{"formula": "4H-silicon carbide", "case": "scandium at the silicon position next to scandium at the silicon position, 4H polytype, charge -1, spin 1/2, on the quasi-cubic site of Si and the quasi-cubic site of Si, about C1 symmetry, nucleus: Sc with 4 C at 2.09 to 2.13 Å, part of the defect, 2.12 Å from the atom with the most spin", "xc": "DFT-HSE06", "net spin on the atom (in its Voronoi cell) [electrons]": 0.043, "net s spin on the atom (in its PAW sphere) [electrons]": 0.002, "net p spin on the atom (in its PAW sphere) [electrons]": 0.011, "net d spin on the atom (in its PAW sphere) [electrons]": 0.043}
{"formula": "HfO2 (hafnium oxide)", "sg": "#29", "case": "zirconium at the hafnium position, charge -1, spin 1/2, about C1 symmetry, nucleus: Hf with 7 O at 2.07 to 2.34 Å, 3.27 Å from the atom with the most spin", "xc": "DD-PBE0 on HSE06 geometries", "remark": "the electron may be partly the host's own", "net spin on the atom (in its Voronoi cell) [electrons]": 0.098}